Simulation summary

r2SCAN gives W4Ge3Si5 (Cm) (+3.6% (010) biaxial strain) a cell volume per atom of 15 Å³ per atom.
LDA gives intermetallic Pd2FeCo (Imm2) a cell volume per atom of 13 Å³ per atom.
r2SCAN gives YHfFe2CGe2 (Cm) (at a pressure of 5 GPa) a cell volume per atom of 14 Å³ per atom.
BEEF-vdW gives Sn9Ge3Si8 (C2) a cell volume per atom of 28 Å³ per atom.